{"formula": "GaAs", "case": "antisite arsenic on the gallium sublattice, net spin moment: 0 μB for charge +2, 1 μB for charge +1", "xc": "DD-r²SCAN", "remark": "from an extrapolated curve; such barriers missed their lab check, and real ones can be far lower", "classical thermal barrier for electron capture from the 1D configuration-coordinate model, starting charge state +2 [eV]": 0.95}
{"formula": "Si(100)-(2×1):H (one H per dimer atom)", "case": "reaction Si-H* + Si2H6 → Si-SiH3* + SiH4 (ligand exchange on a hydrogen-ended surface), simulation box cross-sectional area: 1.18 nm2", "xc": "HSE06-D3(BJ)//r²SCAN+rVV10 with a CCSD(T) cluster correction", "remark": "not checked against measurements", "binding energy of the reactant to the surface (negative if bound) [eV]": -0.49, "final-state energy with the by-product desorbed, referenced to the isolated reactants [eV]": -0.40, "reaction energy from isolated reactants to adsorbed products (before desorption) [eV]": -0.58, "desorption energy E_des of the gaseous product [eV]": 0.19}
{"formula": "amorphous In-Zn-O (In:Zn = 1:2) containing one interstitial H2 molecule", "case": "mean of sites neighboring voids, εF at the CBM, chemical potential set by H2 gas", "xc": "r2SCAN", "remark": "a learned potential made the glass; not checked against measurements", "formation energy of intact H2 in charge state 0 [eV]": 0.26}
{"formula": "Si-H bond oxidation by H2SO5 in aqueous solution (Si cluster model SiH(SiH3)2-H)", "case": "3 extra explicit H2O, preassociated etchant at 1 mol/L, concerted oxidation", "xc": "r²SCAN-D4/SMD//B3LYP-D4", "remark": "this method missed its lab check; B3LYP-D4 and ωB97M-V disagree, so the saddle may be misplaced", "Gibbs free energy barrier at 25 °C (largest rise from the reactants or any preceding minimum) [kJ/mol]": 80.5, "log10 of the Eyring rate constant per bond (s⁻¹) at 25 °C and 1 M preassociated etchant": -1.3}
{"formula": "InGaZnO4", "sg": "P2/m", "case": "Mg on Zn's site next to Zn on Ga's site, Ga and Zn ordered in rows, charge 0, spin 1/2, about C1 symmetry, nucleus: Ga with 5 O at 1.88 to 2.00 Å, 1.94 Å from the atom with the most spin", "xc": "DD-PBE0 on HSE06 geometries", "CQ(⁶⁹Ga) [MHz]": 24.0, "site spin magnetisation (Voronoi-cell integration) [electrons]": -0.011}
{"formula": "polar o-Hf0.5Zr0.5O2 with 12.5% of the cations replaced by La and 3.12% of the O sites left vacant as compensation", "case": "(001) layer biaxially strained by 0%, one Hf14Zr14La4O62 quasirandom cell, no configurational averaging", "xc": "r²SCAN+rVV10", "volume per cation site [Å^3]": 34.87, "average anion off-centring along the polar direction, relative to the fluorite sites [angstrom]": 0.216, "(σxx + σyy)/2 with z along the plane normal, tensile positive [GPa]": -0.1}
{"formula": "the reaction CH* → C* + H* on Rh(111) precovered with 4.0 C per nm²", "case": "1.01 nm² cell", "xc": "r²SCAN+rVV10//rev-vdW-DF2", "remark": "not checked against measurements; the slab's lower magnetic state isn't used", "reaction energy with each species adsorbed separately [eV]": 0.66}
{"formula": "cristobalite-like GeSe2", "sg": "I-42d", "case": "silicon at an interstitial site", "xc": "HSE06", "remark": "a lower state may be missing; a charge may not be stable; this method missed its lab check on levels", "no-phonon line energy for electron trapping by the defect in charge state +1 [eV]": 1.36, "lattice relaxation energy for electron capture by the +1 charge state [eV]": 0.45, "mean phonon energy of the q → q − 1 electron-capture transition with q = +1 [meV]": 18, "classical electron capture barrier ΔEb (initial charge +1) [eV]": 0.47, "PL peak position for radiative electron capture by the +1 charge state [eV]": 0.92, "free-to-bound emission linewidth at 300 K (electron capture in charge state +1) [eV]": 0.36}